Simulation summary

1. Sn2GeC3Si4 (Cm): DFT-LDA (remark: doubtful: it includes the strain energy of another functional's geometry) ΔE_mix vs. Cm SnGe₂Si₂ and Cm SnC₂Si₂ -70.56 meV per atom
2. Sn2Ge3CSi4 (Cm): GGA-PBEsol (remark: doubtful: the cell and its end members may not have kept one structure) ΔE_mix vs. Cm SnGe₂Si₂ and Cm SnC₂Si₂ 102.4 meV per atom